Simulation summary

crystal  space group  case  method  remark  result
α-alumina  -  Pt diffusing interstitially, path: the lowest for long-range travel, charge 0  HSE  depends on the cell's size; a rival form or path lies close; not checked against measurements  migration volume ΔVm = ∂Em/∂P -0.5 Å3; ∂Em/∂ε_biax in the (001) plane, tensile strain positive -40 meV/%; lowest (signed) strain coefficient of the migration energy among orientations, under uniaxial tension along [100] -62 meV/%; highest change in migration barrier per unit tensile strain over all orientations, uniaxial stress along [100] 24 meV/%
C-type scandium oxide  -  Pt diffusing interstitially, path: the lowest for long-range travel, charge +2  r²SCAN  a rival form or path lies close; not checked against measurements  migration volume ΔVm = ∂Em/∂P 5.9 Å3; strain derivative of the migration barrier for biaxial strain in the (001) plane (tensile positive), minimum over orientations -153 meV/%; highest slope of migration energy vs. tensile biaxial strain in the (001) plane among hop orientations -30 meV/%; lowest (signed) strain coefficient of the migration energy among orientations, under uniaxial tension along [110] -114 meV/%; highest change in migration barrier per unit tensile strain over all orientations, uniaxial stress along [110] 84 meV/%
C (carbon)  Fd-3m, No. 227  diffusion of the N_C-V_C complex, path: the lowest for long-range travel, charge -1  HSE  a change of spin could lower the barrier; a rival form or path lies close; the same calculation in r2SCAN missed its lab check  migration volume ΔVm = ∂Em/∂P 0.1 Å3; strain derivative of the migration barrier for biaxial strain in the (001) plane (tensile positive), minimum over orientations -175 meV/%; highest slope of migration energy vs. tensile biaxial strain in the (001) plane among hop orientations 82 meV/%; lowest (signed) strain coefficient of the migration energy among orientations, under uniaxial tension along [110] -343 meV/%; highest change in migration barrier per unit tensile strain over all orientations, uniaxial stress along [110] 169 meV/%
zinc-blende GaP  F-43m  Au migration by the interstitial mechanism, path: the lowest for long-range travel, charge +1  HSE  a rival form or path lies close; not checked against measurements  migration volume ΔVm = ∂Em/∂P -1.2 Å3; strain derivative of the migration barrier for biaxial strain in the (001) plane (tensile positive), minimum over orientations -3 meV/%; highest slope of migration energy vs. tensile biaxial strain in the (001) plane among hop orientations 13 meV/%; lowest (signed) strain coefficient of the migration energy among orientations, under uniaxial tension along [110] -53 meV/%; highest change in migration barrier per unit tensile strain over all orientations, uniaxial stress along [110] 50 meV/%
HfSiO4  I41/amd  As migration by the interstitial mechanism, path: the lowest for long-range travel, charge +3  HSE  a rival form or path lies close; not checked against measurements  migration volume ΔVm = ∂Em/∂P -1.1 Å3; ∂Em/∂ε_biax in the (001) plane, tensile strain positive 95 meV/%; lowest (signed) strain coefficient of the migration energy among orientations, under uniaxial tension along [100] 21 meV/%; highest change in migration barrier per unit tensile strain over all orientations, uniaxial stress along [100] 69 meV/%
hcp Co  P63/mmc  V migration by the vacancy mechanism, path: the lowest for long-range travel, on Co's site, paired with a vacancy of Co  RPBE  a rival form or path lies close; this method missed its lab check  migration volume ΔVm = ∂Em/∂P 2.1 Å3; ∂Em/∂ε_biax in the (001) plane, tensile strain positive -30 meV/%; lowest (signed) strain coefficient of the migration energy among orientations, under uniaxial tension along [100] -40 meV/%; highest change in migration barrier per unit tensile strain over all orientations, uniaxial stress along [100] 45 meV/%
InP (indium phosphide)  -  diffusion of the Sc_In-V_In complex, path: the lowest for long-range travel, charge -3  GGA-PBEsol  a rival form or path lies close; the same calculation in r2SCAN missed its lab check  migration volume ΔVm = ∂Em/∂P 1.9 Å3; strain derivative of the migration barrier for biaxial strain in the (001) plane (tensile positive), minimum over orientations -45 meV/%; highest slope of migration energy vs. tensile biaxial strain in the (001) plane among hop orientations 57 meV/%; lowest (signed) strain coefficient of the migration energy among orientations, under uniaxial tension along [110] -27 meV/%; highest change in migration barrier per unit tensile strain over all orientations, uniaxial stress along [110] 54 meV/%
Ag (silver)  -  diffusion of the Ga_Ag-V_Ag complex, path: the lowest for long-range travel  RPBE  the same calculation in PBEsol missed its lab check  migration volume ΔVm = ∂Em/∂P 3.1 Å3; strain derivative of the migration barrier for biaxial strain in the (111) plane (tensile positive), minimum over orientations -21 meV/%; highest slope of migration energy vs. tensile biaxial strain in the (111) plane among hop orientations -3 meV/%; lowest (signed) strain coefficient of the migration energy among orientations, under uniaxial tension along [100] -37 meV/%; highest change in migration barrier per unit tensile strain over all orientations, uniaxial stress along [100] 15 meV/%
zircon (ZrSiO4)  -  Pt diffusing interstitially, path: the lowest for long-range travel along one line, charge 0  GGA-PBEsol  a rival form or path lies close; not checked against measurements  migration volume ΔVm = ∂Em/∂P 1.8 Å3; ∂Em/∂ε_biax in the (001) plane, tensile strain positive -63 meV/%; lowest (signed) strain coefficient of the migration energy among orientations, under uniaxial tension along [100] -39 meV/%; highest change in migration barrier per unit tensile strain over all orientations, uniaxial stress along [100] -21 meV/%